Computed values

compound  space group  theory  remark  mixing energy relative to NiS₆F₂ and NiSe₆F₂ in the P1̄ structure [meV atom⁻¹]
NiSe4S2F2  Cm  r2SCAN+rVV10  doubtful: it includes the strain energy of another functional's geometry  13.61